Computed values

A substitutional S impurity neighboring a substitutional In impurity in diamond cubic Si in Fd-3m, cubic (charge +1, atom: S with 3 Si at 2.35 to 2.36 Å and 1 In at 2.73 Å, part of the defect) was studied in r²SCAN ΔSCF (remark: such values missed their lab check, which had only other elements; one k-point can split like atoms by about 0.3 eV), where its initial-state component of the S 2p XPS chemical shift, referenced to sulfur substituting for silicon in the 0 charge state equals 0.57 eV. An O interstitial defect neighboring a substitutional S impurity in diamond-cubic Ge (at the measured lattice, charge +2, atom: S with 4 Ge at 2.40 to 2.57 Å and 1 O at 2.81 Å, part of the defect) was studied in r²SCAN ΔSCF (remark: such values missed their lab check, which had only other elements; one k-point can split like atoms by about 0.3 eV), where its initial-state component of the S 2p XPS chemical shift, referenced to sulfur substituting for germanium in the 0 charge state equals 1.17 eV.